LiCl in P63/mmc / diffusion Monte Carlo on cohesion (with LDA's fixed nodes, against r2SCAN) / diffusion Monte Carlo correction to the cohesive energy: 0.08 eV per atom